Simulation summary

When SiGe (F-43m) at a substitutional In doping level of 2.2×10²⁰ cm⁻³ (Ge-site dopant fraction x = 0.926%) (ordered alloy, neutral dopants in a periodic supercell, undoped r2SCAN lattice parameters, without SOC) is calculated with DFT-r2SCAN (remark: the same calculation in HSE06 missed its lab check), the calculated Eg(charged) − Eg(neutral) for the undoped host with as many holes in jellium is 0.005 eV, the optical effective mass for the same hole doping modelled by a uniform neutralising background instead of dopants is 0.288 m_e and the bare plasma frequency ωp of the pristine host at equal hole density in a uniform neutralising background is 1.02 eV.
When a C atom (in C8H13Pt; bonded to H and 2 C, and to 3 Mo of the surface; one of 2 alike) of the adsorbed product of the step Pt(MeCp)Me3 → Pt(MeCp)Me2* + Me* on uncovered (110) face of molybdenum (adsorbed at a surface density of 0.89 × 10¹⁴ per cm²) is calculated with PBEsol ΔSCF on r2SCAN+rVV10 geometries (remark: not checked against measurements; the product may have lower forms), the core-level C 1s binding-energy shift (relative to C bonded to H, 2 C and Pt in gaseous Pt(MeCp)Me3, 1.43, 1.43 and 2.33 Å from its heavy neighbours, after adding the adsorbate-free surface's work function) is -0.85 eV.